Relaxed structures from a DFT study of Pt(MeCp)Me3 adsorbed on fluorinated bixbyite Y2O3(111), with 3.1 bridging F per nm²

They can include metastable forms and reference structures, such as a clean host or a free molecule. Learned potentials proposed many of the starting structures, and made any amorphous part.

A slab (C9F12H16O66PtY48), relaxed in r2SCAN+rVV10 with the first 43 atoms held:
152
Lattice="14.9658 0 0 -7.4829 12.9608 0 0 0 30" pbc="T T F"
F 4.047 0.017 5.001
F 12.923 3.493 5
F 5.474 9.456 5.006
F 0.049 6.609 5.212
F -1.782 9.61 5.212
F 1.732 9.696 5.212
O 3.622 6.319 5.573
O -3.82 6.661 5.574
O 0.197 12.935 5.573
O 10.936 0.109 5.799
O 9.258 3.16 5.781
O 2.113 3.43 5.799
O 5.593 3.358 5.781
O 7.597 6.435 5.781
O 9.4 9.412 5.8
Y -1.974 5.538 6.064
Y 3.67 8.479 6.064
Y -1.698 11.896 6.064
Y 3.773 2.04 6.223
Y 7.346 2.067 6.154
Y 11.31 2.242 6.223
Y 9.499 5.325 6.154
Y 5.602 5.561 6.154
Y 7.366 8.671 6.223
Y 0 8.637 6.348
Y 1.764 5.469 6.401
Y -3.626 8.694 6.401
Y 1.86 11.75 6.401
Y 0.272 2.369 6.498
Y -5.563 11.536 6.499
Y 5.291 12.004 6.497
O 1.866 0.789 6.745
O 13.347 1.215 6.743
O 7.237 10.947 6.746
O 5.519 0.789 7.097
O 11.52 4.381 7.097
O -0.263 4.499 7.071
O 5.409 7.783 7.095
O 3.713 10.479 7.072
O -3.451 10.934 7.072
O -1.658 7.551 7.281
O 1.77 7.746 7.28
O -0.112 10.617 7.281
O 7.579 2.322 8.295
O 5.699 5.234 8.296
O 9.162 5.404 8.296
O 11.045 1.949 8.458
O 3.65 2.417 8.46
O 7.751 8.586 8.459
O 2.033 5.146 8.616
O -4.044 8.621 8.617
O 2.01 12.15 8.614
O 0.252 2.145 8.723
O -5.746 11.664 8.723
O 5.497 12.102 8.723
Y 2.118 0.927 9.099
Y 13.1 1.365 9.099
Y 7.232 10.659 9.098
Y 5.635 1.333 9.186
Y 10.991 4.21 9.185
Y 5.816 7.412 9.186
Y 0.002 4.329 9.309
Y 7.481 4.32 9.345
Y -3.735 10.786 9.309
Y 3.731 10.799 9.31
Y 9.15 1.233 9.442
Y 3.973 4.418 9.445
Y 9.322 7.306 9.447
Y 1.869 7.269 9.507
Y -2.123 7.696 9.506
Y 0.256 10.95 9.501
O -0.25 6.495 9.887
O 1.984 9.49 9.879
O -1.723 9.925 9.873
O 4.034 0.002 10.003
O 12.941 3.484 10
O 5.475 9.466 9.998
O 7.216 0.072 10.16
O 11.296 6.209 10.163
O 3.929 6.674 10.166
O 5.791 3.223 10.37
O 9.276 3.405 10.368
O 7.372 6.332 10.372
O 13.196 0.881 11.332
O 1.652 1.081 11.33
O 7.608 10.979 11.332
O 9.573 0.866 11.525
O 0.271 4.163 11.543
O 3.446 4.237 11.531
O 9.431 7.852 11.532
O -4 10.625 11.551
O 3.73 11.115 11.553
O 1.635 7.404 11.834
O -1.897 7.836 11.816
O 0.266 10.693 11.804
Y -0.274 6.293 12.135
Y 2.165 9.569 12.123
Y -1.871 10.046 12.101
Y -1.753 3.173 12.205
Y 5.615 9.858 12.202
Y -3.851 12.881 12.21
Y 7.484 12.955 12.26
Y 3.649 6.373 12.391
Y -3.79 6.592 12.391
Y 0.133 12.946 12.388
Y 1.967 3.074 12.54
Y 9.368 3.074 12.517
Y 5.457 3.309 12.518
Y 7.614 6.576 12.521
Y 11.306 0.167 12.551
Y 9.176 9.703 12.556
O -2.108 5.214 12.83
O 4.031 8.523 12.804
O -1.902 12.169 12.831
O 7.368 2.204 12.878
O 9.367 5.279 12.881
O 5.695 5.478 12.891
O 3.814 1.951 13.056
O 11.363 2.325 13.058
O 7.274 8.68 13.065
F -0.05 2.03 13.402
F 5.746 11.897 13.405
F -5.691 11.981 13.403
F 2.038 5.1 13.632
F -4.087 8.565 13.671
F 1.995 12.242 13.673
H -0.806 10.679 14.628
H -2.058 8.287 14.701
C -0.995 8.454 14.82
C -0.339 9.711 14.775
H 3.356 7.798 14.926
C 1.065 9.49 15.02
C -0.001 7.448 15.092
H 1.814 10.269 15.086
H -0.183 6.388 15.221
C 1.267 8.094 15.231
H 2.482 6.362 15.528
C 2.562 7.445 15.592
H 2.862 7.711 16.608
Pt -0.204 8.924 16.946
H -2.72 8.582 17.508
H 0.343 11.379 17.597
H -1.418 11.11 17.708
C -0.436 10.7 17.945
C -1.815 8.283 18.039
H -1.773 7.196 18.118
H 1.173 7.279 18.409
C 0.924 8.332 18.551
H 1.837 8.931 18.567
H -1.823 8.719 19.036
H -0.347 10.57 19.023
H 0.403 8.45 19.5

A slab (C9F12H16O66PtY48), relaxed in r2SCAN+rVV10 with the first 43 atoms held:
152
Lattice="14.9658 0 0 -7.4829 12.9608 0 0 0 30" pbc="T T F"
F 4.047 0.017 5.001
F 12.923 3.493 5
F 5.474 9.456 5.006
F 0.049 6.609 5.212
F -1.782 9.61 5.212
F 1.732 9.696 5.212
O 3.622 6.319 5.573
O -3.82 6.661 5.574
O 0.197 12.935 5.573
O 10.936 0.109 5.799
O 9.258 3.16 5.781
O 2.113 3.43 5.799
O 5.593 3.358 5.781
O 7.597 6.435 5.781
O 9.4 9.412 5.8
Y -1.974 5.538 6.064
Y 3.67 8.479 6.064
Y -1.698 11.896 6.064
Y 3.773 2.04 6.223
Y 7.346 2.067 6.154
Y 11.31 2.242 6.223
Y 9.499 5.325 6.154
Y 5.602 5.561 6.154
Y 7.366 8.671 6.223
Y 0 8.637 6.348
Y 1.764 5.469 6.401
Y -3.626 8.694 6.401
Y 1.86 11.75 6.401
Y 0.272 2.369 6.498
Y -5.563 11.536 6.499
Y 5.291 12.004 6.497
O 1.866 0.789 6.745
O 13.347 1.215 6.743
O 7.237 10.947 6.746
O 5.519 0.789 7.097
O 11.52 4.381 7.097
O -0.263 4.499 7.071
O 5.409 7.783 7.095
O 3.713 10.479 7.072
O -3.451 10.934 7.072
O -1.658 7.551 7.281
O 1.77 7.746 7.28
O -0.112 10.617 7.281
O 7.581 2.317 8.296
O 5.701 5.23 8.294
O 9.162 5.399 8.294
O 11.046 1.95 8.458
O 3.651 2.414 8.458
O 7.751 8.586 8.455
O 2.031 5.143 8.616
O -4.044 8.625 8.615
O 2.01 12.147 8.615
O 0.251 2.146 8.723
O -5.747 11.665 8.723
O 5.497 12.103 8.721
Y 2.118 0.929 9.099
Y 13.099 1.363 9.097
Y 7.232 10.659 9.096
Y 5.639 1.325 9.188
Y 10.992 4.213 9.185
Y 5.816 7.41 9.185
Y 0.005 4.325 9.307
Y 7.481 4.315 9.344
Y -3.737 10.79 9.312
Y 3.732 10.799 9.308
Y 9.153 1.23 9.444
Y 3.974 4.413 9.441
Y 9.318 7.305 9.436
Y 1.873 7.265 9.506
Y -2.132 7.71 9.505
Y 0.259 10.944 9.507
O -0.262 6.499 9.88
O 1.986 9.486 9.88
O -1.724 9.931 9.876
O 4.027 0.003 10.001
O 12.945 3.484 9.996
O 5.476 9.467 9.992
O 7.225 0.063 10.162
O 11.297 6.216 10.16
O 3.93 6.668 10.157
O 5.792 3.214 10.368
O 9.28 3.406 10.369
O 7.371 6.328 10.367
O 13.194 0.885 11.332
O 1.65 1.093 11.332
O 7.601 10.987 11.328
O 9.579 0.87 11.527
O 3.444 4.231 11.524
O 9.421 7.855 11.512
O 0.275 4.177 11.554
O -4.005 10.626 11.561
O 3.736 11.117 11.55
O 1.629 7.382 11.831
O -1.909 7.852 11.843
O 0.272 10.675 11.837
Y -0.298 6.301 12.1
Y 2.189 9.561 12.121
Y -1.874 10.078 12.117
Y -1.754 3.164 12.196
Y 5.618 9.859 12.197
Y -3.863 12.891 12.207
Y -0.001 -0.001 12.26
Y 3.666 6.364 12.39
Y -3.808 6.599 12.393
Y 0.142 12.945 12.399
Y 9.372 3.073 12.517
Y 5.461 3.299 12.518
Y 7.613 6.575 12.516
Y 11.305 0.163 12.561
Y 1.973 3.086 12.555
Y 9.163 9.7 12.553
O -2.125 5.206 12.808
O 4.048 8.504 12.768
O -1.904 12.208 12.786
O 7.376 2.204 12.884
O 9.368 5.279 12.889
O 5.707 5.463 12.883
O 3.808 1.956 13.067
O 11.367 2.324 13.07
O 7.268 8.675 13.057
F -0.053 2.039 13.405
F 5.749 11.901 13.405
F -5.701 11.984 13.403
F 2.133 5.105 13.69
F -4.218 8.508 13.706
F 1.998 12.233 13.666
H 1.645 8.106 14.152
H -1.861 8.699 14.275
H -0.774 10.146 14.497
H 1.3 9.834 14.613
H -0.637 5.354 14.715
C 1.491 8.815 14.971
C -1.339 9.346 14.989
H 11.734 5.522 15.327
H -3.338 7.278 15.522
H 2.397 8.837 15.578
H -2.085 9.812 15.634
C -0.518 5.865 15.661
C -3.05 6.347 16.02
H 1.659 5.701 16.11
Pt -0.095 8.129 16.093
C 0.673 5.989 16.441
C -1.617 6.35 16.44
H 0.355 10.715 16.544
H 11.259 6.227 16.883
C 0.234 9.848 17.193
C 0.325 6.56 17.691
C -1.094 6.793 17.684
H 1.14 9.717 17.786
H -0.62 10.009 17.852
H 1 6.768 18.506
H -1.675 7.201 18.498

A slab (C9F12H16O66PtY48), relaxed in r2SCAN+rVV10 with the first 43 atoms held:
152
Lattice="14.9658 0 0 -7.4829 12.9608 0 0 0 30" pbc="T T F"
F 4.047 0.017 5.001
F 12.923 3.493 5
F 5.474 9.456 5.006
F 0.049 6.609 5.212
F -1.782 9.61 5.212
F 1.732 9.696 5.212
O 3.622 6.319 5.573
O -3.82 6.661 5.574
O 0.197 12.935 5.573
O 10.936 0.109 5.799
O 9.258 3.16 5.781
O 2.113 3.43 5.799
O 5.593 3.358 5.781
O 7.597 6.435 5.781
O 9.4 9.412 5.8
Y -1.974 5.538 6.064
Y 3.67 8.479 6.064
Y -1.698 11.896 6.064
Y 3.773 2.04 6.223
Y 7.346 2.067 6.154
Y 11.31 2.242 6.223
Y 9.499 5.325 6.154
Y 5.602 5.561 6.154
Y 7.366 8.671 6.223
Y 0 8.637 6.348
Y 1.764 5.469 6.401
Y -3.626 8.694 6.401
Y 1.86 11.75 6.401
Y 0.272 2.369 6.498
Y -5.563 11.536 6.499
Y 5.291 12.004 6.497
O 1.866 0.789 6.745
O 13.347 1.215 6.743
O 7.237 10.947 6.746
O 5.519 0.789 7.097
O 11.52 4.381 7.097
O -0.263 4.499 7.071
O 5.409 7.783 7.095
O 3.713 10.479 7.072
O -3.451 10.934 7.072
O -1.658 7.551 7.281
O 1.77 7.746 7.28
O -0.112 10.617 7.281
O 7.579 2.321 8.295
O 5.699 5.23 8.295
O 9.164 5.4 8.294
O 11.047 1.952 8.456
O 3.649 2.414 8.459
O 7.751 8.587 8.455
O 2.031 5.142 8.616
O -4.04 8.625 8.616
O 2.013 12.149 8.613
O 0.25 2.145 8.722
O -5.747 11.664 8.725
O 5.497 12.102 8.722
Y 2.117 0.928 9.099
Y 13.098 1.363 9.098
Y 7.231 10.658 9.098
Y 5.637 1.327 9.188
Y 10.993 4.215 9.185
Y 5.817 7.41 9.185
Y 0.002 4.324 9.305
Y 7.48 4.317 9.345
Y -3.737 10.788 9.315
Y 3.732 10.799 9.309
Y 9.153 1.234 9.44
Y 3.974 4.414 9.446
Y 9.32 7.307 9.434
Y 1.875 7.264 9.503
Y -2.126 7.712 9.51
Y 0.26 10.951 9.503
O -0.264 6.495 9.884
O 1.984 9.487 9.875
O -1.722 9.932 9.879
O 4.026 0 10.002
O 12.943 3.483 9.998
O 5.474 9.465 9.995
O 7.226 0.071 10.155
O 11.304 6.219 10.161
O 3.934 6.668 10.158
O 5.789 3.217 10.37
O 9.28 3.408 10.366
O 7.373 6.329 10.366
O 13.195 0.884 11.332
O 1.649 1.091 11.332
O 7.601 10.982 11.331
O 9.583 0.873 11.521
O 0.272 4.167 11.545
O 3.441 4.234 11.532
O 9.425 7.859 11.507
O -3.997 10.619 11.574
O 3.732 11.115 11.553
O 1.639 7.376 11.806
O 0.276 10.695 11.819
O -1.892 7.861 11.869
Y -0.281 6.289 12.104
Y 2.182 9.558 12.117
Y -1.859 10.087 12.116
Y -1.754 3.163 12.2
Y 5.612 9.856 12.201
Y -3.864 12.891 12.21
Y 7.481 12.956 12.26
Y 3.658 6.37 12.389
Y -3.806 6.597 12.392
Y 0.146 12.955 12.392
Y 9.374 3.075 12.515
Y 5.459 3.301 12.52
Y 7.613 6.573 12.515
Y 11.304 0.163 12.56
Y 1.967 3.081 12.552
Y 9.16 9.695 12.557
O -2.119 5.208 12.816
O 4.035 8.508 12.789
O -1.899 12.22 12.778
O 7.377 2.212 12.88
O 9.37 5.279 12.879
O 5.704 5.466 12.883
O 3.804 1.957 13.069
O 11.367 2.323 13.066
O 7.263 8.672 13.055
F -0.052 2.034 13.405
F 5.748 11.899 13.404
F -5.701 11.982 13.404
F 2.066 5.127 13.668
F -4.266 8.451 13.74
H 0.527 8.684 13.729
F 1.996 12.257 13.673
H -2.269 9.087 14.565
C 1.015 8.91 14.685
H 1.238 9.98 14.74
H -1.063 10.449 14.674
H 1.936 8.328 14.774
H -1.531 5.791 14.883
C -1.609 9.67 15.217
H 1.038 5.689 15.717
C -1.136 6.193 15.811
H -3.695 7.49 15.832
H -2.237 10.176 15.953
Pt -0.321 8.352 16.148
C 0.209 6.096 16.282
H 0.303 10.914 16.54
C -1.919 6.818 16.84
C -3.387 7.068 16.791
H 11.035 6.13 16.931
C 0.365 10.021 17.161
H 1.403 9.861 17.454
C 0.277 6.662 17.579
H -3.694 7.756 17.579
C -1.045 7.112 17.922
H -0.251 10.164 18.049
H 1.155 6.728 18.202
H -1.338 7.578 18.851

A slab (C9F12H16O66PtY48), relaxed in r2SCAN+rVV10 with the first 43 atoms held:
152
Lattice="14.9658 0 0 -7.4829 12.9608 0 0 0 30" pbc="T T F"
F 4.047 0.017 5.001
F 12.923 3.493 5
F 5.474 9.456 5.006
F 0.049 6.609 5.212
F -1.782 9.61 5.212
F 1.732 9.696 5.212
O 3.622 6.319 5.573
O -3.82 6.661 5.574
O 0.197 12.935 5.573
O 10.936 0.109 5.799
O 9.258 3.16 5.781
O 2.113 3.43 5.799
O 5.593 3.358 5.781
O 7.597 6.435 5.781
O 9.4 9.412 5.8
Y -1.974 5.538 6.064
Y 3.67 8.479 6.064
Y -1.698 11.896 6.064
Y 3.773 2.04 6.223
Y 7.346 2.067 6.154
Y 11.31 2.242 6.223
Y 9.499 5.325 6.154
Y 5.602 5.561 6.154
Y 7.366 8.671 6.223
Y 0 8.637 6.348
Y 1.764 5.469 6.401
Y -3.626 8.694 6.401
Y 1.86 11.75 6.401
Y 0.272 2.369 6.498
Y -5.563 11.536 6.499
Y 5.291 12.004 6.497
O 1.866 0.789 6.745
O 13.347 1.215 6.743
O 7.237 10.947 6.746
O 5.519 0.789 7.097
O 11.52 4.381 7.097
O -0.263 4.499 7.071
O 5.409 7.783 7.095
O 3.713 10.479 7.072
O -3.451 10.934 7.072
O -1.658 7.551 7.281
O 1.77 7.746 7.28
O -0.112 10.617 7.281
O 7.579 2.321 8.295
O 5.699 5.23 8.295
O 9.163 5.4 8.294
O 11.047 1.952 8.456
O 3.649 2.415 8.46
O 7.751 8.587 8.455
O 2.031 5.142 8.616
O -4.041 8.625 8.616
O 2.012 12.15 8.613
O 0.25 2.145 8.722
O -5.747 11.664 8.725
O 5.497 12.102 8.722
Y 2.117 0.928 9.099
Y 13.098 1.363 9.098
Y 7.23 10.658 9.098
Y 5.637 1.327 9.188
Y 10.993 4.215 9.185
Y 5.816 7.41 9.185
Y 0.002 4.324 9.305
Y 7.48 4.317 9.345
Y -3.738 10.788 9.315
Y 3.731 10.799 9.309
Y 9.152 1.234 9.44
Y 3.973 4.414 9.447
Y 9.32 7.307 9.434
Y 1.874 7.264 9.504
Y -2.126 7.712 9.51
Y 0.26 10.951 9.503
O -0.265 6.496 9.884
O 1.984 9.487 9.876
O -1.723 9.933 9.879
O 4.025 0.001 10.002
O 12.942 3.483 9.998
O 5.473 9.465 9.996
O 7.226 0.072 10.155
O 11.304 6.219 10.161
O 3.933 6.668 10.159
O 5.789 3.217 10.37
O 9.28 3.409 10.366
O 7.372 6.329 10.366
O 13.195 0.884 11.332
O 1.648 1.092 11.332
O 7.6 10.983 11.331
O 9.582 0.873 11.521
O 0.272 4.167 11.545
O 3.44 4.235 11.533
O 9.424 7.859 11.507
O -3.998 10.62 11.573
O 3.731 11.115 11.553
O 1.638 7.377 11.807
O 0.275 10.695 11.82
O -1.893 7.861 11.869
Y -0.281 6.289 12.105
Y 2.18 9.558 12.118
Y -1.86 10.088 12.115
Y -1.754 3.164 12.201
Y 5.611 9.857 12.201
Y -3.865 12.892 12.209
Y 7.481 12.957 12.26
Y 3.657 6.37 12.39
Y -3.806 6.597 12.391
Y 0.145 12.955 12.392
Y 9.374 3.075 12.515
Y 5.459 3.302 12.52
Y 7.612 6.573 12.515
Y 11.303 0.163 12.56
Y 1.966 3.083 12.553
Y 9.159 9.696 12.556
O -2.118 5.209 12.817
O 4.034 8.509 12.79
O -1.9 12.221 12.777
O 7.377 2.213 12.881
O 9.369 5.28 12.879
O 5.703 5.467 12.883
O 3.803 1.958 13.069
O 11.367 2.324 13.066
O 7.263 8.672 13.055
F -0.053 2.034 13.405
F 5.747 11.899 13.404
F -5.701 11.982 13.404
F 2.062 5.129 13.669
F -4.268 8.452 13.738
H 0.523 8.677 13.735
F 1.995 12.256 13.673
H -2.274 9.094 14.555
C 1.007 8.905 14.693
H 1.237 9.974 14.744
H -1.065 10.454 14.665
H 1.924 8.317 14.789
H -1.526 5.788 14.896
C -1.616 9.68 15.208
H 1.031 5.702 15.773
C -1.146 6.2 15.827
H -3.712 7.494 15.799
H -2.249 10.191 15.937
Pt -0.34 8.364 16.155
C 0.192 6.112 16.32
H 0.292 10.927 16.53
C -1.947 6.831 16.837
C -3.415 7.075 16.763
H 11.01 6.135 16.897
C 0.344 10.039 17.159
H -3.738 7.763 17.545
H 1.379 9.877 17.462
C 0.237 6.691 17.613
C -1.092 7.14 17.929
H -0.279 10.192 18.041
H 1.104 6.767 18.25
H -1.402 7.613 18.849

A slab (C9F12H16O66PtY48), relaxed in r2SCAN+rVV10 with the first 43 atoms held:
152
Lattice="14.9658 0 0 -7.4829 12.9608 0 0 0 30" pbc="T T F"
F 4.047 0.017 5.001
F 12.923 3.493 5
F 5.474 9.456 5.006
F 0.049 6.609 5.212
F -1.782 9.61 5.212
F 1.732 9.696 5.212
O 3.622 6.319 5.573
O -3.82 6.661 5.574
O 0.197 12.935 5.573
O 10.936 0.109 5.799
O 9.258 3.16 5.781
O 2.113 3.43 5.799
O 5.593 3.358 5.781
O 7.597 6.435 5.781
O 9.4 9.412 5.8
Y -1.974 5.538 6.064
Y 3.67 8.479 6.064
Y -1.698 11.896 6.064
Y 3.773 2.04 6.223
Y 7.346 2.067 6.154
Y 11.31 2.242 6.223
Y 9.499 5.325 6.154
Y 5.602 5.561 6.154
Y 7.366 8.671 6.223
Y 0 8.637 6.348
Y 1.764 5.469 6.401
Y -3.626 8.694 6.401
Y 1.86 11.75 6.401
Y 0.272 2.369 6.498
Y -5.563 11.536 6.499
Y 5.291 12.004 6.497
O 1.866 0.789 6.745
O 13.347 1.215 6.743
O 7.237 10.947 6.746
O 5.519 0.789 7.097
O 11.52 4.381 7.097
O -0.263 4.499 7.071
O 5.409 7.783 7.095
O 3.713 10.479 7.072
O -3.451 10.934 7.072
O -1.658 7.551 7.281
O 1.77 7.746 7.28
O -0.112 10.617 7.281
O 7.583 2.317 8.295
O 5.706 5.23 8.293
O 9.165 5.401 8.295
O 11.048 1.95 8.459
O 3.652 2.414 8.457
O 7.751 8.588 8.458
O 2.034 5.141 8.614
O -4.044 8.624 8.614
O 2.01 12.146 8.616
O 0.251 2.147 8.723
O -5.75 11.665 8.724
O 5.495 12.101 8.724
Y 2.116 0.93 9.098
Y 13.101 1.364 9.101
Y 7.229 10.658 9.102
Y 5.638 1.327 9.186
Y 10.995 4.213 9.187
Y 5.82 7.409 9.185
Y 0.005 4.328 9.312
Y 7.485 4.316 9.345
Y -3.74 10.788 9.31
Y 3.731 10.797 9.311
Y 9.154 1.231 9.442
Y 3.978 4.413 9.439
Y 9.321 7.306 9.441
Y 1.874 7.259 9.503
Y -2.128 7.704 9.503
Y 0.255 10.946 9.503
O -0.259 6.5 9.873
O 1.98 9.486 9.878
O -1.728 9.933 9.882
O 4.028 0.002 9.996
O 12.946 3.484 10.004
O 5.471 9.462 10.004
O 7.223 0.065 10.159
O 11.297 6.215 10.161
O 3.938 6.669 10.158
O 5.795 3.215 10.367
O 9.282 3.403 10.368
O 7.377 6.329 10.367
O 13.194 0.88 11.334
O 1.65 1.086 11.331
O 7.599 10.98 11.335
O 9.578 0.863 11.525
O 3.447 4.228 11.519
O 9.426 7.857 11.522
O 0.28 4.18 11.56
O -4.006 10.628 11.558
O 3.723 11.106 11.556
O 1.645 7.377 11.805
O -1.905 7.854 11.825
O 0.261 10.676 11.829
Y -0.295 6.311 12.116
Y 2.162 9.549 12.111
Y -1.882 10.059 12.112
Y -1.75 3.175 12.21
Y 5.603 9.849 12.211
Y -3.865 12.891 12.198
Y 7.481 12.957 12.262
Y 3.666 6.362 12.387
Y -3.797 6.601 12.394
Y 0.139 12.946 12.389
Y 9.374 3.073 12.518
Y 5.463 3.3 12.516
Y 7.618 6.572 12.516
Y 11.306 0.161 12.556
Y 1.977 3.085 12.554
Y 9.164 9.702 12.555
O -2.119 5.217 12.815
O 4.015 8.512 12.83
O -1.905 12.202 12.793
O 7.376 2.202 12.88
O 9.372 5.279 12.88
O 5.709 5.466 12.874
O 3.813 1.951 13.059
O 11.367 2.32 13.062
O 7.266 8.674 13.06
F -0.049 2.034 13.404
F 5.743 11.894 13.405
F -5.695 11.982 13.405
F 2.168 5.089 13.692
F -4.142 8.544 13.688
F 1.992 12.238 13.68
H 2.227 8.169 14.726
H -2.011 11.085 14.748
H 0.409 6.196 14.826
C 1.158 8.304 14.842
C 0.186 7.255 14.879
C 0.492 9.546 15.038
C -1.089 7.872 15.112
H 0.958 10.523 15.056
H -2.032 7.356 15.217
C -0.916 9.277 15.21
H -2.962 9.801 15.531
C -1.986 10.284 15.498
H -1.809 10.78 16.456
Pt 0.291 8.241 16.999
H 2.476 6.937 17.533
H 2.723 8.68 17.838
H -0.294 5.908 18.005
C 2.046 7.836 17.978
H 0.391 10.572 18.146
H -1.66 7.033 18.235
C -0.578 6.918 18.302
C -0.056 9.629 18.465
H -1.136 9.747 18.574
H 1.89 7.671 19.042
H -0.263 7.094 19.329
H 0.37 9.337 19.424

A slab (C9F12H16O66PtY48), relaxed in r2SCAN+rVV10 with the first 43 atoms held:
152
Lattice="14.9658 0 0 -7.4829 12.9608 0 0 0 30" pbc="T T F"
F 4.047 0.017 5.001
F 12.923 3.493 5
F 5.474 9.456 5.006
F 0.049 6.609 5.212
F -1.782 9.61 5.212
F 1.732 9.696 5.212
O 3.622 6.319 5.573
O -3.82 6.661 5.574
O 0.197 12.935 5.573
O 10.936 0.109 5.799
O 9.258 3.16 5.781
O 2.113 3.43 5.799
O 5.593 3.358 5.781
O 7.597 6.435 5.781
O 9.4 9.412 5.8
Y -1.974 5.538 6.064
Y 3.67 8.479 6.064
Y -1.698 11.896 6.064
Y 3.773 2.04 6.223
Y 7.346 2.067 6.154
Y 11.31 2.242 6.223
Y 9.499 5.325 6.154
Y 5.602 5.561 6.154
Y 7.366 8.671 6.223
Y 0 8.637 6.348
Y 1.764 5.469 6.401
Y -3.626 8.694 6.401
Y 1.86 11.75 6.401
Y 0.272 2.369 6.498
Y -5.563 11.536 6.499
Y 5.291 12.004 6.497
O 1.866 0.789 6.745
O 13.347 1.215 6.743
O 7.237 10.947 6.746
O 5.519 0.789 7.097
O 11.52 4.381 7.097
O -0.263 4.499 7.071
O 5.409 7.783 7.095
O 3.713 10.479 7.072
O -3.451 10.934 7.072
O -1.658 7.551 7.281
O 1.77 7.746 7.28
O -0.112 10.617 7.281
O 7.582 2.321 8.294
O 5.705 5.233 8.293
O 9.165 5.402 8.294
O 11.049 1.951 8.458
O 3.65 2.414 8.457
O 7.748 8.59 8.457
O 2.031 5.142 8.614
O -4.045 8.626 8.614
O 2.012 12.148 8.616
O 0.253 2.146 8.724
O -5.748 11.665 8.725
O 5.494 12.101 8.724
Y 2.118 0.928 9.1
Y 13.1 1.364 9.098
Y 7.23 10.659 9.102
Y 5.637 1.33 9.185
Y 10.995 4.216 9.186
Y 5.816 7.412 9.185
Y 0.006 4.325 9.313
Y 7.484 4.319 9.344
Y -3.736 10.789 9.312
Y 3.73 10.797 9.312
Y 9.154 1.234 9.44
Y 3.977 4.415 9.435
Y 9.318 7.308 9.438
Y 1.869 7.257 9.505
Y -2.131 7.708 9.502
Y 0.257 10.951 9.502
O -0.265 6.496 9.883
O 1.982 9.477 9.878
O -1.722 9.932 9.875
O 4.031 0.002 10.001
O 12.949 3.484 10
O 5.47 9.465 10.005
O 7.22 0.072 10.158
O 11.293 6.22 10.157
O 3.931 6.673 10.158
O 5.795 3.219 10.364
O 9.282 3.407 10.367
O 7.374 6.332 10.364
O 13.195 0.883 11.332
O 1.652 1.086 11.332
O 7.598 10.985 11.334
O 9.578 0.868 11.521
O 3.446 4.227 11.51
O 9.421 7.862 11.517
O 0.279 4.185 11.569
O -3.999 10.625 11.561
O 3.716 11.107 11.56
O 1.628 7.369 11.832
O -1.91 7.855 11.827
O 0.277 10.697 11.809
Y -0.312 6.309 12.113
Y 2.161 9.539 12.109
Y -1.863 10.066 12.113
Y -1.752 3.17 12.204
Y 5.601 9.854 12.211
Y -3.857 12.884 12.206
Y 7.482 12.959 12.263
Y 3.67 6.362 12.392
Y -3.81 6.607 12.389
Y 0.137 12.955 12.387
Y 9.375 3.078 12.516
Y 5.463 3.305 12.513
Y 7.614 6.578 12.514
Y 11.305 0.167 12.555
Y 1.984 3.079 12.55
Y 9.164 9.705 12.556
O -2.142 5.212 12.798
O 4.016 8.512 12.819
O -1.902 12.193 12.815
O 7.376 2.21 12.875
O 9.365 5.283 12.877
O 5.709 5.47 12.871
O 3.82 1.949 13.055
O 11.367 2.323 13.062
O 7.263 8.679 13.059
F -0.048 2.037 13.404
F 5.741 11.899 13.404
F -5.696 11.984 13.404
F 2.238 5.065 13.711
F -4.17 8.537 13.699
F 1.991 12.289 13.698
H 1.273 10.511 14.742
C 0.612 9.656 14.847
H -1.396 10.644 14.818
C -0.812 9.733 14.893
H 0.591 5.531 15.011
H 2.002 7.909 15.049
C 0.992 8.293 15.034
H -1.191 5.608 15.067
C -1.307 8.403 15.116
C -0.206 7.512 15.199
H -2.351 8.134 15.194
C -0.267 6.038 15.46
H -0.227 5.824 16.532
Pt -0.035 9.098 17.004
H 1.013 11.42 17.516
H 2.194 10.132 17.884
C 1.154 10.447 17.987
H 1.343 7.213 18.136
H -2.389 9.065 18.122
H -1.762 10.736 18.076
C -1.515 9.695 18.292
C 0.47 7.772 18.48
H -0.371 7.093 18.633
H 0.899 10.516 19.043
H -1.205 9.607 19.332
H 0.709 8.264 19.422
